DFT results

Within r2SCAN, B1 Ge1 Li1 S4 [I4̄] is found to have a net magnetization of 0.00 Bohr magnetons per atom. Lu1 O6 Ra2 Ta1 [R3̄m] was studied in PBE0, of the electrons alone, at long wavelengths, where its refractive index anisotropy (Δn) equals 0.022 and its optical refractive index equals 2.037.